Formula  Symmetry  Functional  Density of electronic states at ε_F [per eV per atom]
Y2ZrIr4Ga3  P-4m2  r²SCAN  0.44